First-principles data

## C5TaZr4 (I4/m, tetragonal)
RPBE results
DFT (RPBE) adsorption energy for N*: -0.26 eV

## Ac3InO (Pm-3m), (110) surface
RPBE results
DFT (RPBE) adsorption energy for N*: -2.15 eV